First-principles data

Compound & Symmetry & Case & Functional & Remark & Result \\
\hline
zincblende SiGe & - & V_Si–B_Si center, compositionally ordered alloy & r²SCAN & B_Si–v_Si can rearrange into a lower defect & acceptor ionization energy (0/−) 0.23 eV; (−/2−) CTL above the VBM 0.60 eV \\
NiIr3O6 & P2/m & (001) surface, ending in 2 O over NiIr & r²SCAN & - & workfunction 6.59 eV \\
CsCl-type AuSc & - & dilute solid solution of iridium & r²SCAN & it replaces Au; with a chemical potential of -1.28 eV for the replaced atom & solution energy relative to the elemental solute -1.69 eV \\
inverse spinel MgGa2O4 & Imma & self-trapped electron & r²SCAN & no self-trapped carrier was found & trapping energy 0.00 eV \\
Pt2TmSi2 & I4/mmm & (101) face, outermost layer Tm, subsurface Pt & r²SCAN & - & workfunction 2.74 eV \\
Cu2AgPS4 & Pmn2_1 & (010) face, outermost layer 2 S, subsurface 2 Cu, from the bulk band edges & r²SCAN & - & ionization energy 5.28 eV \\
BeCdS2 & Pmc2_1 & S interstitial migration, path: the easiest that leads in all three directions & r2SCAN on a learned potential's paths & - & activation energy for migration in all three dimensions 1.66 eV \\
cubic Y2O3 & - & O_i center & DD-RSH-CAM & further charges may be stable & (+/0) CTL above the VBM 1.83 eV; donor ionization energy (+/0) 5.23 eV; (0/2−) CTL above the VBM 3.09 eV; (0/2−) CTL below the CBM 3.96 eV \\
CuGeF6 & P-1 & (010) surface, ending in F over 2 F, from the bulk band edges & HSE & - & electron affinity 5.94 eV \\
zincblende ZnSe & - & Ti_i center & r2SCAN with HSE06 band edges & further charges may be stable & (2+/+) CTL above the VBM 1.41 eV; (2+/+) CTL below the CBM 1.01 eV \\
FeBi3O6 & Cmc2_1 & (010) face, outermost layer 2 O, subsurface O, from the bulk band edges & HSE & - & ionization energy 6.50 eV \\
C15 Ir2La & - & (100) face, outermost layer La, subsurface 2 Ir & r²SCAN & - & workfunction 2.81 eV \\